Calculated properties

Bi2GaTiVO9 (space group Cm); r²SCAN+rVV10; D_calc: 7.08 g/cm3; formation energy ΔEcp relative to the most competing phases: 116 meV atom⁻¹; cohesive energy Ec: 5.30 eV per atom
Pt3Ga2Si4 (space group P-3m1); r2SCAN meta-GGA; D_calc: 9.45 g/cm3; formation energy ΔEcp relative to the most competing phases: 7 meV atom⁻¹; cohesive energy Ec: 5.13 eV per atom; DOS at EF: 0.21 per eV per atom